DFT results

La8InAl7O24 (space group Pm-3m) was studied in r2SCAN, where its elastic constant (C11) equals 357 GPa, its elastic constant (C12) equals 128 GPa and its elastic constant (C44) equals 141 GPa.

Within r2SCAN, ZrTa2C2 (space group Immm, #71) is found to have an elastic constant (C11) of 435 GPa, an elastic constant (C12) of 87.6 GPa, an elastic constant (C13) of 120 GPa, an elastic constant (C22) of 611 GPa, an elastic constant (C23) of 107 GPa and an elastic constant (C33) of 331 GPa.